First-principles data

We ran ωB97M-V//ωB97X-D3(BJ) on the gas-phase dissociation MnCp(CO)(PH3)⁻ → MnCp(PH3)⁻ (as loosely held pieces) + CO (remark: not checked against measurements) and found that its dissociation energy D_0 is 0.78 eV. We ran PBEsol on HSE06 geometries on Ta replacing Ti ($\mathrm{Ta_{Ti}}$) in rutile titanium dioxide (P4$_2$/mnm) (charge 0, spin 1/2, about C2v symmetry, nucleus: Ti with 6 O at 1.86 to 2.03 Å, 2.86 Å from the atom with the most spin, the higher in isotropic coupling's size of 2 such) (remark: the defect's images may have set the spin's place) and found that its Voronoi spin population of the atom is 0.105 electrons. We ran LC-ωPBE-D3(BJ)/SMD//B3LYP-D4 on the aqueous cleavage of the Si-O bond of Si(OH)3-OGa(OH)2(H2O) (a cluster model of a silicate of Ga) by HF (3 further explicit waters, etchant at 1 mol/L, associative path) (remark: this method missed its lab check; includes the metal's uptake of water; the metal may hold too few waters; forms with a further bridge, which can be much lower, were left out) and found that its ΔG(separated reactants → reactant complex) at 25 °C is -3.9 kJ/mol. When a C atom (in C12H9Co2O6; bonded to 2 C, and to 2 Pt of the surface) of reacted dicobalt hexacarbonyl tert-butylacetylene (split into C12H9Co2O6 (on Pt) and H (on Pt)) on adsorbate-free Pt(111) (coverage 0.94 per nm²) is calculated with r2SCAN ΔSCF on r2SCAN+rVV10 geometries (remark: its lab check passed, but had no case like this; other products may be lower), the C 1s binding energy (referenced to the Fermi level, calibrated to one measured line) is 283.88 eV. When an O atom (bonded to 3 Ga; 2.72 Å from the defect) at an O vacancy holding one H (charge +1; as H on metal; the missing O was bonded to 1 In and 2 Ga; nearest metals Ga at 1.7 Å, In at 2.2 Å, Ga at 2.8 Å, Ga at 3.0 Å and Ga at 3.3 Å) in non-crystalline In-Ga oxide of metal composition In:Ga = 1:5 is calculated with DFT (r2SCAN) (remark: not checked against measurements; a learned potential made the glass; includes a lasting rearrangement of the glass; without the cell's charged background, about 0.2 eV higher per unit of positive charge; with the core hole its sign may differ), the initial-state O 1s binding energy relative to the average for oxygen in the defect-free film is 0.28 eV and the change in the atom's initial-state O 1s binding energy on introducing the defect is -0.03 eV. We ran r2SCAN + transition-state theory on H interstitial in amorphous In-Zn-O (In:Zn = 1:5) (150-atom sample no. 6) (remark: a learned potential made the glass; the activation energy is too high, to judge by measurements) and found that its activation energy of the defect diffusion coefficient, charge +1, 100–400 °C is 0.86 eV and its log D$_0$ (base 10, D$_0$ in cm²/s) from the Arrhenius relation D = D$_0$ exp(-E$_a$/kT), q = +1, 100 to 400 °C is -2.1. When a β-Ga$_2$O$_3$ film (C2/m phase, (010) orientation, free-standing, 12 cation layers) (indexed on a 12.2 × 3.0 × 5.8 Å cell, bare) is calculated with r2SCAN+rVV10 (remark: not checked against measurements), the surface stress f along the 5.81 Å cell axis (f > 0 for tension) is -0.31 N/m, the surface stress f$_⊥$ (perpendicular to the 5.81 Å cell edge, positive for tension) is 2.44 N/m and the magnitude of the surface stress f$_{xy}$ (x along the 5.81 Å cell edge) is 0.51 N/m. When HBr on unterminated 4H-SiC(11-20) (coverage 0.93 per nm², intact) is calculated with RPBE-D3//r2SCAN+rVV10 (remark: the same calculation in r2SCAN+rVV10 missed its lab check; at best metastable, as a reacted form is lower in r2SCAN+rVV10), the adsorbate binding energy E$_b$ (more negative = stronger binding) is -0.55 eV. When a Ga atom (bonded to 4 O; 2.66 Å from the defect) at interstitial H (charge -1; as H on metal; nearest metals Ga at 1.6 Å, In at 2.0 Å, Ga at 2.7 Å, In at 2.7 Å and Ga at 3.3 Å) in non-crystalline In-Ga oxide of metal composition In:Ga = 1:1 is calculated with DFT (r2SCAN) (remark: such values missed their lab check; a learned potential made the glass; usually not the lowest form at this charge), the ⁷¹Ga NMR quadrupolar coupling parameter C_Q is 25.2 MHz and the electric field gradient asymmetry parameter is 0.53. When a V_O–F pair near the Al$_2$O$_3$/In$_{0.5}$Ga$_{0.5}$As(001) heterointerface, cation-terminated substrate (0.1 Å into the In0.5Ga0.5As from interface 1, the upper cation-terminated (001) face of In0.5Ga0.5As against Al2O3) is calculated with DFT (r2SCAN) (remark: one site in one model; shallow levels aren't counted; includes a wider rearrangement of the stack), the charge state with the lowest formation energy at every Fermi level in the In$_{0.5}$Ga$_{0.5}$As gap is 1 e. We ran PBEsol on HSE06 geometries on F on O's site next to Y on Hf's site in HfO2 (Pca21) (charge -1, spin 1/2, on the O site with 3 Hf at a mean 2.10 Å, about C1 symmetry, nucleus: Hf with 7 O at 2.04 to 2.27 Å, 5.75 Å from the atom with the most spin) (remark: this charge is never the stable one; the electron may be partly the host's own) and found that its Voronoi spin population of the atom is 0.004 electrons. We ran DFT (LDA) on magnesium- and titanium-codoped wurtzite GaN, with 8.33% and 8.33% of cation sites occupied, respectively ((0001) film at -2% biaxial strain, one quasi-random Ga40Mg4Ti4N48 cell, lowest unconstrained path found for polarization reversal in 48 formula units) (remark: not checked against measurements) and found that its ferroelectric switching barrier is 113.9 meV per formula unit. When the reaction Cd(acac)* + F* + Sn(acac)2(g) → Cd(acac)2* + SnF(acac)(g) at a top Cd atom (originally bonded to 7 F) on CdF$_2$(111) slab (1.50 nm² cell) is calculated with r2SCAN+rVV10 (remark: not checked against measurements), the ligand uptake energy (negative = exothermic) is -0.13 eV. We ran PBE0-D3(BJ)/SMD//B3LYP-D4 on the aqueous cleavage of the Si-O bond of Si(OH)$_3$-OSi(CH$_3$)$_3$ (a cluster model of a silylated oxide or low-k film) by water (3 further explicit waters, in pure water, an alternative to the lowest path found, associative path) (remark: this method missed its lab check) and found that its effective activation Gibbs energy at 25 °C (maximum rise above the lowest preceding minimum, reactants included) is 97.4 kJ/mol. We ran B3LYP-D4/C-PCM on intermediate 2 for F⁻-mediated cleavage of the Si–N bond of Si(OH)$_3$–NHSiH$_3$, a cluster model of silicon nitride, in water (2 further explicit waters, etchant at 1 mol/L, associative path; at this point: adduct) and found that its Si(central)–N(leaving) bond length is 2.000 Å, its internuclear separation R(Si–F) of the new bond is 1.711 Å and its angle between the newly bound group and the leaving group at the reaction center is 176 degrees. We ran rev-vdW-DF2 on SiH$_2$CH$_3$_ad on the Si termination of tetragonal WSi$_2$(112) already bearing W adatoms at an areal density of 18.5 nm⁻² (1.24 nm² cell) (remark: an adsorbed state may be short-lived; the layer is metastable) and found that its shortest Si-W distance (adsorbate Si, surface W) is 2.53 Å, its shortest H-W distance (adsorbate H, surface W) is 1.78 Å, its adsorbate C–H bond length is 1.10 Å, its adsorbate C–Si bond length is 1.89 Å and its longest intra-adsorbate Si-H bond length is 1.89 Å. When an O vacancy near the interface of amorphous SiO$_2$ on one-layer MoS$_2$ (1.8 Å into the amorphous SiO2 from interface 1) is calculated with HISS (remark: one site in one model; one charge is only metastable; includes a wider rearrangement of the stack; the same calculation in HSE06 missed its lab check), the trap level E$_t$(+1/0) measured from E$_V$ of the MoS$_2$ monolayer is -0.43 eV. When AbbA–CaaC–AccA–CaaC-stacked 4L GaSe (sites lettered from the bottom, anions in capitals) is calculated with rev-vdW-DF2 with spin-orbit coupling (remark: not checked against measurements), the valence band maximum with respect to the top-side vacuum level, at 0.11 of the Γ→K distance is -5.414 eV, the layer 1 character of the valence-band maximum (bottom layer = 1) is 17 %, the layer 2 character of the valence-band maximum (bottom layer = 1) is 36 %, the layer 3 character of the valence-band maximum (bottom layer = 1) is 33 %, the layer 4 character of the valence-band maximum (bottom layer = 1) is 13 % and the conduction band edge at Γ with respect to the vacuum level above the slab is -4.390 eV. We ran DD-r2SCAN on N replacing O neighboring N replacing O ($\mathrm{N_{O}}$–$\mathrm{N_{O}}$) in monoclinic zirconium dioxide (in its lowest form at each charge) (remark: the supercell may bias an open shell's anisotropy; not checked against measurements) and found that its sensitivity of the defect formation energy to biaxial tensile strain in the (001) plane, charge state +3, electron chemical potential at the VBM is -5 meV/% and its first derivative of the defect formation energy with respect to tensile strain, [100] uniaxial stress, q = +3, Fermi level pinned at the top of the valence band is 46 meV/%. When As on Ge's site next to N on O's site in rutile GeO2 (P42/mnm) (charge +1, spin 1/2, about Cs symmetry, nucleus: N with 1 As at 1.88 Å and 2 Ge at 1.93 to 1.97 Å, part of the defect and with the most spin) is calculated with r2SCAN on HSE06 geometries (remark: in a test radical the isotropic part was over 25% off the all-electron value), the ¹⁴N isotropic hyperfine coupling constant is 61.2 MHz and the ¹⁴N anisotropic hyperfine constant b (A∥ = a + 2b) is 41.9 MHz. We ran transition-state theory on PBEsol with r2SCAN+rVV10's prefactor on a single Mn adatom at a close-packed step of Au(100) (remark: the same calculation in r2SCAN+rVV10 missed its lab check on barriers) and found that its k$_{terrace}$ per path for hopping (T = 25 °C) is 0.0056 s⁻¹, its k$_{terrace}$ per path for hopping (T = 100 °C) is 5.5 s⁻¹, its k$_{terrace}$ per path for hopping (T = 250 °C) is 14000 s⁻¹ and its k$_{terrace}$ per path for hopping (T = 400 °C) is 1.1e+06 s⁻¹. When an isolated Hf adatom at the A step of stepped Cu(111) (square microfacet) is calculated with r2SCAN+rVV10 (remark: this method missed its lab check on barriers; the adatom is metastable, as it's lower once it enters or rearranges the surface), the upper-terrace surface diffusion activation energy, hop mechanism is 0.058 eV, the ledge diffusion barrier, hopping at the foot of the step is 0.247 eV, the barrier for adatom descent by rolling over the step edge, from the upper-edge site is 1.038 eV, the Ehrlich–Schwoebel barrier for hopping (step-descent saddle energy minus terrace saddle energy) is 1.137 eV, the activation energy for step descent via the exchange mechanism, starting at the upper edge is 0.010 eV and the excess energy of the exchange-descent transition state over the terrace-diffusion transition state is 0.110 eV. When an O atom (bonded to C; O-C 1.14 Å; one of 2 alike) of intact adsorbed dicobalt hexacarbonyl tert-butylacetylene on bare (0001) β-Si$_3$N$_4$ (coverage 0.67 per nm²) is calculated with HSE06 ΔSCF on r2SCAN+rVV10 geometries (remark: not checked against measurements; the surface is metastable, as it has a lower form; partly dissociated, with a bond stretched by over 18%; at best metastable, as a reacted form is lower; a bond of the surface opens; less sure, as electrons probably drifted into a level that the hole pulls down), the core-level O 1s binding-energy shift (relative to O bonded to C in gaseous CCTBA) is -0.35 eV. When a single B adatom on W(100) is calculated with RPBE (remark: not checked against measurements), the adsorption energy relative to the free atom (negative = bound) is -7.296 eV.